Calculated properties

At the r²SCAN on r²SCAN+rVV10 geometries level, reacted H2S (split into S (on Al and Ru) and 2 × H (on Ru)) on clean RuAl(110) (1.00 nm⁻² coverage) (remark: other products may be lower) shows a post-adsorption work function φ of 4.91 eV.
According to r²SCAN on r²SCAN+rVV10 geometries, intact adsorbed SiHMe3 on clean TiN(100) (0.86 nm⁻² coverage) has a post-adsorption work function φ of 2.29 eV.